| compound | space group | functional | result |
|---|---|---|---|
| Ag1 Cl3 Mg1 | R-3, no. 148 | HSE06 hybrid DFT | computed E_gap 4.61 eV |
| Ca1 P10 Si7 | P1, no. 1 | r2SCAN meta-GGA | cell volume per atom 20.2 Å3/atom |